{"compound": "Si0.5Ge0.5(100)-(2×1), with one H on each dimer atom, then modified (H replaced by Cl: 3.3 per nm²)", "system": "recoil ejection of SiCl from the surface, kick along the outward normal to the group SiCl as a whole, which has 2 Si-Si and 1 Si-Ge bonds to the surface and whose Si lies 2.00 Å below the highest atom, 1.22 nm² cell at 0 K", "method": "r²SCAN molecular dynamics", "remark": "not checked against measurements", "est. post-escape outward K.E. of SiCl (recoil energy 9.558 eV) [eV]": 0.78}
{"compound": "gas-phase dissociation TeH(NEt2) → TeH + NEt2", "method": "ωB97M-V//ωB97X-D3(BJ)", "remark": "not checked against measurements", "bond cleavage energy at 0 K [eV]": 1.58}
{"compound": "reactant complex of the gas-phase oxidative addition Ir(EtCp) + Cl2 → Ir(EtCp)Cl2", "system": "2S+1 = 3", "method": "PBE0-D3(BJ)//ωB97X-D3(BJ)", "remark": "not checked against measurements; strong spin-orbit coupling is left out", "enthalpy relative to the separated reactants at 298 K [kJ/mol]": -16.3}
{"compound": "wurtzite ZnO with Na on 25% of the cation sites and Al on 25% of the cation sites", "system": "stress-free, one quasi-random Zn24Na12Al12O48 cell, single domain", "method": "DFT (LDA)", "remark": "not checked against measurements", "33 component of the piezoelectric stress tensor e [C/m2]": 1.36, "31 component of the piezoelectric stress tensor e [C/m2]": -0.49, "15 component of the piezoelectric stress tensor e [C/m2]": -0.44, "clamped-film piezoelectric coefficient e31,f [C/m2]": -1.23}
{"compound": "GaAs(110) clean surface", "system": "reaction Si2H6(g) → SiH3* + SiH3* (dissociative adsorption; SiH3 goes to the Ga atom and SiH3 to the As atom) at two top atoms that face each other across a trough (bare Ga and bare As), 1.35 nm² surface cell", "method": "transition-state theory on HSE06-D3(BJ)//r²SCAN+rVV10", "remark": "r2SCAN+rVV10 missed its lab check on barriers", "log10 r (r in s⁻¹ per free site), from the gas phase at 1 Torr and 400 °C": -4.2, "log10 r (r in s⁻¹ per free site), from the gas phase at 1 Torr and 550 °C": -3.2, "log10 r (r in s⁻¹ per free site), from the gas phase at 1 Torr and 700 °C": -2.4, "log10 k_ads→TS (k in s⁻¹) at 400 °C": 0.8, "log10 k_ads→TS (k in s⁻¹) at 550 °C": 2.8, "log10 k_ads→TS (k in s⁻¹) at 700 °C": 4.3}
{"compound": "individual Cl atom on the (10-10) surface of Ru", "method": "r²SCAN+rVV10", "remark": "not checked against measurements; the slab's magnetism may be an artefact", "energy of adsorption from the free atom (negative for stable adsorption) [eV]": -4.117}
{"compound": "bare Rh(111) slab", "system": "Cl atom (bonded to Ga) of intact adsorbed GaCl3, at a coverage of 1.01/nm²", "method": "r²SCAN on r²SCAN+rVV10 geometries", "remark": "at best metastable, as a reacted form is lower; a charge-transfer final state, so the main line may lie higher", "Cl Bader charge (core-hole state, incl. hole charge) [e]": 0.07, "adsorbate's uptake of Bader electrons in response to core ionisation (overstates the charge transfer)": 0.68}
{"compound": "beta-silicon nitride", "space_group": "P63/m, No. 176", "system": "B on the Si site adjacent to C on the N site, 3-fold Si-coordinated N site, mean distance 1.74 Å, total magnetic moment 1 μB for q = -1 and 0 μB for q = -2, metastable configuration for q = -1", "method": "hybrid DFT (HSE06)", "remark": "the pair isn't bound at some charges; such energies were too low in their lab check", "vertical emission energy for radiative capture of an electron by the defect in charge state -1 [eV]": 1.90, "vertical photoionisation energy for electron release from charge state -2 [eV]": 3.50, "vertical emission energy for recombination of a valence band hole with the defect in charge state -2 [eV]": 2.27, "vertical optical ionization energy, hole to the valence band, initial charge state -1 [eV]": 3.86}
{"compound": "amorphous oxide with a metal composition of In:Ga:Zn = 1:1:2", "system": "O atom (neighbours Zn at 1.90 Å (which has 4 O), Zn at 2.04 Å (4 O), In at 2.14 Å (5 O), In at 2.39 Å (6 O)), undefected host, quenched structure no. 8, broadening width 1 eV, energies corrected to reproduce the experimental peak in ZnO", "method": "r²SCAN with a full core hole", "remark": "such values missed their lab check; a learned potential made the glass", "leading-edge position of the O K-edge XAS at σ_abs = 0.25 Mb [eV]": 531.68, "spectral centroid Ec of the oxygen K-edge absorption in the range 528 to 548 eV [eV]": 538.41, "photon energy of the 1st of 4 absorption maxima at the oxygen K edge [eV]": 533.6, "O K-edge absorption peak energy (2nd of 4 peaks) [eV]": 537.0, "oxygen K-edge NEXAFS peak position (3rd peak out of 4) [eV]": 539.6, "O K-edge XANES peak energy (peak 4 of 4) [eV]": 541.8}
{"compound": "splitting of AlH(CH3)2Cl* into AlH(CH3)Cl* and CH3* on the Ni2Al3(10-11) surface with aluminum as the outermost layer", "method": "optB88-vdW//rev-vdW-DF2", "remark": "this method puts whole depositions too far uphill", "energy of reaction with all species adsorbed separately [eV]": -0.53}
{"compound": "aluminum nitride (AlN)", "space_group": "F-43m, No. 216", "system": "stretched along [100], otherwise unconstrained", "method": "DFT (r2SCAN)", "stored elastic energy at 1% elongation [meV/atom]": 0.6, "stored elastic energy at 2.5% elongation [meV/atom]": 4.2, "stored elastic energy at 5% elongation [meV/atom]": 17.4, "stored elastic energy at 7.5% elongation [meV/atom]": 40.8, "stored elastic energy at 10% elongation [meV/atom]": 74.8, "stored elastic energy at 12.5% elongation [meV/atom]": 120.1}
{"compound": "H_O (one H on an O site) in amorphous In-Hf-Zn oxide with In:Hf:Zn = 3:1:2", "system": "12 electron-trapping sites sampled, Fermi level at the CBM", "method": "DD-PBE0", "remark": "a learned potential made the glass; not checked against measurements", "fraction of sites with thermodynamically stable charge state +1 [%]": 58, "fraction of sites with thermodynamically stable charge state -1 [%]": 42}
{"compound": "4H-SiC", "space_group": "P63mc", "system": "Be on Si's site next to P on C's site, 4H polytype, charge 0, spin 1/2, on the hexagonal site of Si and the quasi-cubic site of C, about C1 symmetry, nucleus: C with 1 Be at 1.85 Å and 3 Si at 1.86 to 1.88 Å, 2.91 Å from the atom with the most spin", "method": "PBEsol on HSE06 geometries", "A_iso(¹³C) [MHz]": 20.8, "¹³C anisotropic hyperfine parameter b (A∥ = a + 2b) [MHz]": 13.1, "spin density integrated over the atom's Voronoi cell [electrons]": 0.133}
{"compound": "monoclinic hafnium oxide", "space_group": "P21/c, No. 14", "system": "H interstitial adjacent to interstitial O, N↑ − N↓ equivalent to 1 μB at q = 0 and 0 μB at q = -1", "method": "HISS", "remark": "one charge is never the lowest (negative U)", "ΔQ in the one-dimensional configuration coordinate diagram (0/-1) [amu^½ Å]": 3.62, "largest shift in atomic position between the relaxed 0 and -1 charge states [angstrom]": 0.21}
{"compound": "Al(C2H5)3 adsorbed on Al-terminated RuAl(100) precovered with 5.6 Cl per nm²", "system": "1.07 nm² cell", "method": "RPBE//rev-vdW-DF2", "remark": "the same calculation in rev-vdW-DF2 missed its lab check on clean surfaces; the search may have missed a lower arrangement of the layer", "chemisorption or physisorption energy (negative if bound) [eV]": -0.12}
{"compound": "NbI5 adsorbed on Si-terminated NbSi2(10-12) precovered with 9.8 H per nm²", "system": "surface cell area 1.53 nm²", "method": "rev-vdW-DF2", "remark": "this method missed its lab check on clean surfaces; the surface itself rearranges; the layer rearranges into a higher form than its reference, and a lower one may exist; an adsorbed state may be short-lived; it may split as it lands", "change in adsorption energy relative to the clean surface (positive = weaker binding) [eV]": 1.17}